Computed values

As measured, TiO2 (I41/amd) has a band gap of 3.2 eV (anatase, bulk). Within GW (G0W0 from PBEsol), anatase (titanium dioxide) is found to have a calculated band gap of 3.7 eV.